DFT results

Formula	Symmetry	System	Functional	Remark	Result
NaRaIrH6	F-43m	-	PET-MAD-S 1.6 (machine-learned potential)	-	B$_0$ 34 GPa
Pb$_4$Sn$_3$S$_5$Se$_2$	Cm, #8	-	GGA-PBEsol	-	cell parameter a 7.210 Å; b-axis lattice constant 4.167 Å; c 23.94 Å
ScCo$_4$Sn$_2$Ge$_4$	I$\bar{4}$2m, #121	-	r2SCAN+rVV10	-	formation energy from the elements -0.21 eV atom⁻¹
Ti$_3$Nb$_2$Ru$_5$	P2/m, #10	(110)-oriented surface, 5.6 Å thick film	r²SCAN	-	surface energy per unit area 2.75 J/m^2
magnesium titanate	P$\bar{1}$, #2	(001)-oriented surface, 10.1 Å thick film	r²SCAN	-	E$_{vac}$ − E$_{CBM}$ 3.39 eV
Sc$_2$In$_3$GaN$_6$	C2/m, #12	(100)-oriented surface, 4.8 Å thick film	GGA-PBEsol	-	surface energy per unit area 2.03 J/m^2
lithium permanganate	Cmcm, #63	neutral vacancy on the manganese sublattice, calculated in a cell of 48 atoms	r²SCAN	-	largest local magnetic moment (spin contribution) 0.648 Bohr magnetons
Sc$_3$AsS$_2$	P$\bar{3}$m1, #164	(10$\bar{1}$0)-oriented surface, 12.9 Å thick film	optB86b-vdW	-	computed bandgap energy 0.00 eV
Y$_3$SnTe$_2$	Immm, #71	iodine-for-tellurium substitution, 5.56% I substitution	HSE	-	density of states within about 0.4 eV of the Fermi energy 0.324 states/eV per atom
WMoSSe$_3$	P2$_1$/m, #11	two-dimensional crystal, layer number N = 1	DFT-LDA	-	computed smallest direct gap 1.617 eV
Al$_3$InNPAs$_2$	Pmm2, #25	-	revTPSS	doubtful: it includes the strain energy of another functional's geometry	alloy formation enthalpy from the Pmm2 parent compounds In$_4$NPAs$_2$ and Al$_4$NPAs$_2$ -9.172 meV atom⁻¹
Ti$_4$C$_3$O	R$\bar{3}$m, #166	(11$\bar{2}$0)-oriented surface, 7.6 Å thick film	r2SCAN+rVV10	-	work function Φ 3.50 eV
Pt$_2$ZnGa$_2$	-	thin film exposing the (100) face, film thickness ~14 Å, plane indexed on the ordered lattice, Sn replacing the outermost Ga atoms	DFT-LDA	-	work function Φ 4.77 eV
Cs$_2$SrSn$_2$S$_4$	C2/m, #12	(110)-oriented surface, 7.9 Å thick film	HISS+SOC	-	IP 4.45 eV
AuSbS$_2$	P$\bar{1}$, #2	neutral vacancy on the sulfur sublattice (site 2 of 2), calculated in a cell of 32 atoms	GGA-PBEsol	-	computed largest gap near E$_F$ 1.076 eV; computed gap between the highest occupied and lowest unoccupied levels 1.076 eV
HfAg$_3$S$_4$	P$\bar{4}$3m, #215	scandium-for-hafnium substitution, site fraction 1/4	HSE	-	ΔE$_{sub}$ 1.46 eV
Sr$_2$Zn$_3$InGe$_4$	P$\bar{4}$m2, #115	-	r²SCAN	-	density of states within about 0.4 eV of the Fermi energy 0.208 states/eV per atom
Rh$_2$NiAl$_3$	P4/mmm, #123	neutral vacancy on the nickel sublattice, relative to the pure elements, supercell of 24 atoms	r2SCAN+rVV10	-	formation energy E$_f$ 1.21 eV
ZrNiSi	P4/nmm, #129	-	DFT-LDA	-	density of states within about 0.2 eV of the Fermi energy 0.602 states/eV per atom
MgCd$_3$Se$_3$Te	P3m1, #156	arsenic-for-selenium substitution (site 3 of 3), site fraction 1/12	HSE	-	computed largest gap near E$_F$ 1.399 eV; computed gap between the highest occupied and lowest unoccupied levels 0.000 eV
Hf$_2$SSe$_3$	Pmn2$_1$, #31	two-dimensional crystal, 2 ML	DFT-LDA	-	harmonic average of the effective mass of holes over crystal directions 0.175 m0
Au$_3$Ag$_2$In$_4$	P3m1, #156	neutral indium-on-gold antisite (next to 4 Ag and 4 In), calculated in a cell of 36 atoms	GGA-PBEsol	-	density of states within about 0.4 eV of the Fermi energy 0.337 states/eV per atom
NaCu2H2Se2O10	C2/m	neutral H vacancy, 34-atom cell	HSE	-	computed largest gap near E$_F$ 1.028 eV; computed gap between the highest occupied and lowest unoccupied levels 0.593 eV; total spin moment per cell 1 Bohr magnetons; largest local magnetic moment (spin contribution) 0.563 Bohr magnetons
Na$_8$Mo$_2$N$_4$SO$_3$	P1, #1	-	HSE	-	computed bandgap energy 3.43 eV